{"compound": "Pd2Al3", "space_group": "#164", "system": "D513 structure, in shear on (0001) along [-12-10], other stresses relaxed", "method": "r²SCAN", "remark": "the indices depend on the axes' setting, which may be turned 180° about c from the usual one", "G (small strain) [GPa]": 73}